crystal & space group & case & method & remark & result & measured \\
\hline
Zn2FeRu(P2O7)2 & P-1 & - & r2SCAN+rVV10 & - & average volume per atom 11 Å³/atom & - \\
Zn2SnS4 & I-4 & - & r²SCAN & - & average volume per atom 22 Å³/atom & - \\
intermetallic Mg24Pt16Zn9 & R3m & - & GGA-PBEsol & - & modulus of rigidity 37 GPa; Young's modulus E 99 GPa & - \\
LaAsO4 & I41/a & - & r²SCAN & - & density 5.77 g/cm³; formation energy ΔEcp relative to the most competing phases 8 meV per atom; E_coh 5.63 eV/atom & - \\
(010) CsZr4Si4Te4 surface & Cmmm & another cut of the same face & r2SCAN+rVV10 & - & surface energy σ 0.4 J/m² & - \\
sodium calcium manganese oxide (NaCa3Mn6O16) & Cm & - & r²SCAN & - & density 4.08 g/cm³; formation energy ΔEcp relative to the most competing phases 26 meV per atom; E_coh 5.12 eV/atom; N(EF) 0.12 per eV per atom & - \\
GeSO4 & Pnma & - & HSE & - & E_f -1.3 eV/atom & - \\
Ta2NiRhBe2 & Cmcm & - & r²SCAN & - & modulus of rigidity 90 GPa; Young's modulus E 236 GPa & - \\
Rh2Si3Te3 & Pc & - & r2SCAN+rVV10 & - & K0 86 GPa & - \\
potassium barium oxide (K2BaO2) & P-3m1 & (0001) facet & band alignment in G0W0 (on r2SCAN's bands) & - & G0W0 ionization potential of the most stable surface 2.69 eV; electron affinity from one-shot GW -1.52 eV & - \\
brookite (TiO2) & - & - & HSE & - & calculated band gap 3.9 eV & band gap 3.2 eV (brookite, approximate) \\
La4ZnO4TeSe2 & I-4m2 & - & r²SCAN & - & K0 72 GPa & - \\
barium ruthenium oxide (BaRuO3) & P3 & - & r²SCAN & - & mean specific surface energy of the Wulff polyhedron 0.75 J/m²; flatness of the equilibrium crystal habit 1 & - \\
CsKAgNbS4 & Fdd2 & - & r2SCAN+rVV10 & - & CB to CB+1 separation ΔE at the CBM k-point 0.19 eV; smallest separation ΔE_min to the next band for near-edge hole states 0.00 eV; mh* along the lightest direction 1.22 m0; splitting between the spin-up and spin-down valence band maxima 0.00 eV; splitting between the top two valence bands at the VBM 0.07 eV & - \\
Sr4LaAsSe4 & I4/m & neutral V_Se defect & r2SCAN+rVV10 & - & change in total cell magnetization due to one vacancy 0.00 Bohr magnetons & - \\
barium tantalum oxide (Ba3Ta2O7) & I4/mmm & - & r²SCAN & - & K0 148 GPa & - \\
Sc4Pd3Sn & Im-3m & - & r²SCAN & - & average volume per atom 19 Å³/atom & - \\
Fe2Co & I4/mmm & (105) surface & r²SCAN & - & surface energy σ 2.8 J/m² & - \\
titanium tantalum osmium germanide (Ti3TaOs5Ge) & P2_1/m & - & r²SCAN & - & K0 273 GPa & - \\
Na3C2As & P-3m1 & - & r²SCAN & - & E_f -0.4 eV/atom & - \\
zirconium nitride (Zr37N38) & R-3 & (10-11) facet & r²SCAN & - & surface energy σ 2.0 J/m² & - \\
MgBeAl4Si2N8 & Pm & Na_i defect & r2SCAN, against HSE06's band edges & - & donor depth below Ec 1.16 eV; acceptor ionisation energy (EA − EV) 5.13 eV; depth ΔE of the deepest defect level from the closer of Ec and Ev 1.16 eV & - \\
radium magnesium silicide (RaMgSi) & P4/nmm & - & r²SCAN & - & average volume per atom 30 Å³/atom & - \\
tantalum molybdenum carbide (TaMoC2) & P6_3/mmc & - & GGA-PBEsol & - & modulus of rigidity 169 GPa; Young's modulus E 438 GPa & - \\
cadmium zinc tantalum oxide (Cd2Zn2Ta2O9) & P-3c1 & - & r²SCAN & - & E_f -2.2 eV/atom & - \\
Hg(HF)F2·H2O & C2/m & - & r2SCAN+rVV10 & - & net magnetic moment μ 0.0 μB/atom & - \\
RbBa7Sc4Nb4O24 & P-43m & - & r²SCAN & - & modulus of rigidity 95 GPa; Young's modulus E 237 GPa & - \\
(10-10) hexagonal-diamond Ge surface & P6_3/mmc & - & r²SCAN & - & work function Φ 4.6 eV & Ge (Fd-3m): work function 5.02 eV (photoemission) \\
La4O4TeSe & P-3m1 & - & evGW0 from r2SCAN & - & Eg^dir (evGW₀) 3.40 eV & - \\
Ni2SiTe & R3m & - & r²SCAN & - & K0 78 GPa & - \\
cerium nitride (Ce2N) & R-3m & - & r²SCAN & - & density 6.92 g/cm³; formation energy ΔEcp relative to the most competing phases 115 meV per atom; E_coh 5.26 eV/atom; N(EF) 1.27 per eV per atom & - \\
scandium cobalt antimonide (Sc12Co6Sb) & Im-3 & elements: metals & r²SCAN & another defect is cheaper & formation energy of the most stable exchange antisite pair 2.63 eV & - \\